Crystal	Case	Functional	Remark	Result
In-Ga-Zn oxide (amorphous, 4:1:1 metal atomic ratio)	O atom (bonded to 4 In; 2.99 Å from the defect) at interstitial H (charge +1; as a hydroxyl; nearest metals Ga at 2.6 Å, In at 2.6 Å, In at 2.8 Å, In at 3.0 Å and In at 3.3 Å)	HSE06 on r2SCAN geometries	such values missed their lab check; a learned potential made the glass; the structure isn't a minimum in HSE06; includes a lasting rearrangement of the glass	¹⁷O quadrupolar coupling constant C_Q 2.92 MHz
amorphous Ga-Zn oxide (Ga:Zn = 1:1)	O atom (bonded to 2 Ga and 1 Zn at 1.86 to 1.87 Å), defect-free, quenched sample 6	r²SCAN	such values missed their lab check; a learned potential made the glass	¹⁷O quadrupolar coupling constant C_Q 5.21 MHz; EFG tensor asymmetry 0.64
amorphous In-Zn oxide (In:Zn = 5:1)	O atom (bonded to 3 In; to 4 In without the defect; 2.21 Å from the defect) at an O vacancy (charge +2; the missing O was bonded to 4 In; nearest metals In at 2.3 Å, In at 2.7 Å, In at 2.7 Å, In at 2.9 Å and In at 3.5 Å)	LAK on r2SCAN geometries	such values missed their lab check; a learned potential made the glass; includes a lasting rearrangement of the glass	¹⁷O quadrupolar coupling constant C_Q 3.89 MHz
a-InGaO (In:Ga = 1:2)	O atom (bonded to 1 In and 2 Ga; 2.90 Å from the defect) (the higher in coupling of 2 such) at an O vacancy holding two H (charge 0; as two H on metals; the missing O was bonded to 2 In and 1 Ga; nearest metals Ga at 1.9 Å, Ga at 2.7 Å, In at 2.9 Å, Ga at 3.2 Å and In at 3.3 Å)	HSE06 on r2SCAN geometries	such values missed their lab check; a learned potential made the glass	¹⁷O quadrupolar coupling constant C_Q 5.17 MHz
In-Ga-Zn oxide (amorphous, 2:1:1 metal atomic ratio)	O atom (bonded to 3 In; 3.89 Å from the defect) at an O vacancy with one H 3.1 Å away (charge -1; as H on metal; the missing O was bonded to 1 Ga and 2 Zn; the metals nearest to the vacant site are Zn at 1.6 Å, Ga at 1.6 Å, Zn at 2.2 Å, Zn at 2.6 Å and In at 3.3 Å)	LAK on r2SCAN geometries	such values missed their lab check; a learned potential made the glass; the structure isn't a minimum in HSE06; it may ionize in a larger cell; metals trap two of the electrons, and in HSE06 such forms are almost never as stable as charge +1	¹⁷O quadrupolar coupling constant C_Q 5.00 MHz
a-InGaO (In:Ga = 2:1)	O atom (bonded to 4 In; 3.95 Å from the defect) at an O vacancy (charge 0; the missing O was bonded to 2 In and 1 Ga; nearest metals Ga at 1.7 Å, In at 1.9 Å, In at 2.4 Å, In at 3.0 Å and Ga at 3.1 Å)	r²SCAN	such values missed their lab check; a learned potential made the glass	¹⁷O quadrupolar coupling constant C_Q -2.36 MHz; EFG tensor asymmetry 0.43
In-Ga-Zn oxide (amorphous, 1:2:1 metal atomic ratio)	O atom (bonded to 1 Ga and 2 Zn; 3.50 Å from the defect) at interstitial H (charge -1; as a hydroxyl; nearest metals In at 2.6 Å, In at 2.6 Å, Ga at 2.7 Å, Ga at 2.8 Å and Ga at 3.0 Å)	LAK on r2SCAN geometries	such values missed their lab check; a learned potential made the glass; metals trap two of the electrons, and in HSE06 such forms are almost never as stable as charge +1; includes a lasting rearrangement of the glass	¹⁷O quadrupolar coupling constant C_Q 4.16 MHz
amorphous In2O3	O atom (bonded to 4 In; 2.86 Å from the defect) at interstitial H (charge -1; as H on metal; nearest metals In at 1.7 Å, In at 2.2 Å, In at 2.6 Å, In at 2.8 Å and In at 2.9 Å)	LAK on r2SCAN geometries	such values missed their lab check; a learned potential made the glass; usually not the lowest form at this charge; the sign means little, as η is near 1	¹⁷O quadrupolar coupling constant C_Q -1.10 MHz
a-InZnO (In:Zn = 1:2)	O atom (bonded to 1 In and 3 Zn; 2.99 Å from the defect) at interstitial H (charge -1; as H on metal; nearest metals Zn at 1.6 Å, In at 1.8 Å, Zn at 2.3 Å, Zn at 3.3 Å and In at 3.4 Å)	HSE06 on r2SCAN geometries	such values missed their lab check; a learned potential made the glass; usually not the lowest form at this charge	¹⁷O quadrupolar coupling constant C_Q 3.05 MHz
a-GaZnO (Ga:Zn = 5:1)	O atom (bonded to 3 Ga at 1.83 to 1.99 Å), defect-free, melt-quenched sample 6	HSE06 on r2SCAN geometries	such values missed their lab check; a learned potential made the glass	¹⁷O quadrupolar coupling constant C_Q 5.92 MHz
In-Ga-Zn oxide (amorphous, 2:3:1 metal atomic ratio)	O atom (bonded to 1 In and 2 Ga; 3.18 Å from the defect) at an O vacancy (charge 0; the missing O was bonded to 3 In; nearest metals In at 1.4 Å, In at 2.1 Å, In at 2.2 Å, Ga at 3.1 Å and Zn at 3.3 Å)	HSE06 on r2SCAN geometries	such values missed their lab check; a learned potential made the glass	¹⁷O quadrupolar coupling constant C_Q 6.20 MHz
a-GaZnO (Ga:Zn = 2:1)	O atom (bonded to 2 Ga and 2 Zn; 3.87 Å from the defect) at interstitial H (charge +1; as a hydroxyl; nearest metals Ga at 2.3 Å, Ga at 2.6 Å, Ga at 2.7 Å, Ga at 3.1 Å and Ga at 3.3 Å)	HSE06 on r2SCAN geometries	such values missed their lab check; a learned potential made the glass; includes a lasting rearrangement of the glass	¹⁷O quadrupolar coupling constant C_Q 3.56 MHz
In-Ga-Zn oxide (amorphous, 1:4:1 metal atomic ratio)	O atom (bonded to 1 In, 1 Ga and 1 Zn at 1.88 to 2.04 Å), defect-free, melt-quenched sample 8	HSE06 on r2SCAN geometries	such values missed their lab check; a learned potential made the glass	¹⁷O quadrupolar coupling constant C_Q 5.42 MHz
a-InGaO (In:Ga = 1:5)	O atom (bonded to 3 Ga; 3.47 Å from the defect) at interstitial H (charge -1; as a hydroxyl; nearest metals Ga at 2.4 Å, Ga at 2.7 Å, In at 2.7 Å, Ga at 2.8 Å and In at 3.2 Å)	r²SCAN	such values missed their lab check; a learned potential made the glass; it may ionize in a larger cell; metals trap two of the electrons, and in HSE06 such forms are almost never as stable as charge +1	¹⁷O quadrupolar coupling constant C_Q 6.38 MHz; EFG tensor asymmetry 0.36
amorphous InGaZnO4	O atom (bonded to 1 In, 1 Ga and 1 Zn; to 2 In, 1 Ga and 1 Zn without the defect; 3.01 Å from the defect) at an O vacancy holding one H (charge -1; as H on metal; the missing O was bonded to 2 In and 2 Zn; nearest metals Zn at 1.8 Å, Zn at 2.0 Å, In at 2.1 Å, In at 2.6 Å and Zn at 3.8 Å)	HSE06 on r2SCAN geometries	such values missed their lab check; a learned potential made the glass; it may ionize in a larger cell; metals trap two of the electrons, and in HSE06 such forms are almost never as stable as charge +1	¹⁷O quadrupolar coupling constant C_Q 5.04 MHz
amorphous In-Ga-Zn oxide (In:Ga:Zn = 2:1:3)	O atom (bonded to 2 In, 1 Ga and 1 Zn; 3.27 Å from the defect) at interstitial H (charge -1; as a hydroxyl; nearest metals In at 2.5 Å, In at 2.5 Å, Zn at 2.9 Å, In at 2.9 Å and Zn at 3.0 Å)	r²SCAN	such values missed their lab check; a learned potential made the glass; metals trap two of the electrons, and in HSE06 such forms are almost never as stable as charge +1; includes a lasting rearrangement of the glass	¹⁷O quadrupolar coupling constant C_Q -1.91 MHz; EFG tensor asymmetry 0.52